Calculated properties

| compound | symmetry | theory | result |
|---|---|---|---|
| Sr5BiP2F | No. 140 | DFT-r2SCAN | ρ_calc 4.60 g cm⁻³; energy above the lowest-energy combination of other phases -66 meV atom⁻¹; cohesive energy 3.91 eV per atom |
| Y2GaTe | No. 63 | r2SCAN+rVV10 | ρ_calc 5.94 g cm⁻³; energy above the lowest-energy combination of other phases 3 meV atom⁻¹; cohesive energy 4.76 eV per atom; density of states at the Fermi level 0.59 per eV per atom |